Simulation summary

Crystal	Space group	Functional	Polycrystalline shear modulus in the Voigt-Reuss-Hill approximation [GPa]	Hill-averaged Young's modulus [GPa]	VRH Poisson's ratio	Calculated Vickers hardness (empirical relation) [GPa]	Longitudinal sound speed in the polycrystalline material [km/s]	Transverse elastic wave velocity in the polycrystal [km/s]
Al$_{4}$PAs$_{3}$	Pm, no. 6	PET-OMAD-S (machine-learned potential)	36.48	93.42	0.280	5.509	5.936	3.280